According to LDA, the (001) surface of cubic cobalt silver selenide (Co4AgSe8) (F-43m, No. 216) (14.9 Å thin film) has a work function Φ of 5.33 eV.

At the r²SCAN level, the (100) surface of tetragonal manganese palladium phosphide (MnPdP) (P4/nmm, No. 129) (5.4 Å thin film) shows a work function Φ of 4.36 eV.

Experiment gives Ta (phase not stated) a work function of 4.1 eV (clean surface). At the HSE level, a (0001)-oriented hexagonal Ta surface (P63/mmc, No. 194) (5.0 Å thin film) shows a work function Φ of 3.24 eV.

At the vdW-DF-cx level, the (110) surface of VCr (Imma) (9.4 Å film) shows a work function Φ of 4.14 eV.

According to HSE, a (100)-oriented tetragonal ordered SnAs0.8P0.2 surface (I4/mmm, No. 139) (4.0 Å thin film) has a work function Φ of 5.27 eV.

At the GGA-PBEsol level, a (11-20) surface slab of intermetallic Ag5Al (~9 Å thick ({110} of the parent cubic lattice), outermost Ag replaced by Au) shows a work function Φ of 4.86 eV.

According to GGA-PBEsol, the (110) surface of CaHfNi2 (P4/mmm) (4.5 Å film) has a work function Φ of 3.08 eV.

At the r²SCAN+D3(BJ) level, the (110) surface of orthorhombic vanadium molybdenum silicide (V2MoSi) (Ama2, No. 40) (7.7 Å thin film) shows a work function Φ of 4.17 eV.

According to HSE, the (001) surface of ε-FeSi (P213) (4.4 Å film) (remark: doubtful) has a work function Φ of 4.05 eV.

At the optB88-vdW level, a (100)-oriented monoclinic intermetallic SrCa2Cu9 surface (C2/m, No. 12) (8.4 Å thin film) shows a work function Φ of 2.92 eV.

According to HSEsol, a (100)-oriented tetragonal intermetallic Pd4Ag3Ga surface (I4/mmm, No. 139) (10.4 Å thin film) has a work function Φ of 4.74 eV.

At the HSE level, the (110) surface of AuAl8 (I4/mmm) (12.0 Å film) shows a work function Φ of 4.49 eV.

According to r²SCAN, a (110) surface slab of intermetallic Fe2CuAl3 (t ≈ 8 Å, outermost Cu atoms replaced with Ag) (remark: doubtful) has a work function Φ of 4.54 eV.

According to MS-B86bl, a (10-10) surface slab of intermetallic MnNi5 (film thickness ca. 7 Å, Miller–Bravais indices {11-20} in the underlying hexagonal lattice) has a work function Φ of 3.90 eV.

According to v2-sregTM, a (10-10)-oriented hexagonal intermetallic Mg3La3IrPd2 surface (P-62m, No. 189) (19.4 Å thin film) has a work function Φ of 2.87 eV.

According to LDA, a (110)-oriented tetragonal intermetallic Zr2FeIn surface (P4/mmm, No. 123) (8.9 Å thin film) has a work function Φ of 3.94 eV.